Calculations on delafossite SmCuO2 with hybrid DFT (HSE06) yield a frequency of the most intense IR-active phonon with the HSE06 hybrid functional of 301 cm-1, a band strength A of the most intense infrared absorption with the HSE06 hybrid functional of 1286 km/mol per formula unit, a summed intensity of all IR-active modes per unit volume with the HSE06 hybrid functional of 31.89 km/mol per Å³, a fraction of the total IR intensity in the strongest line (HSE06) of 61 % and a highest Γ-point phonon frequency without LO–TO splitting (HSE06) of 664 cm-1.

With DFT (PBEsol), we obtain for TaReN2 [P-6m2] a mean atomic volume of 10.3 Å³/atom.

With r2SCAN+rVV10, we obtain for the (40-1) surface of Zn2Sn2As3P [C2] (remark: may be polar) a surface energy of 0.93 J m-2.

Calculations on Zn2AlO2N [Cmc2_1] with DFT (r2SCAN) yield a G-modulus of 66 GPa and a Young modulus of 175 GPa.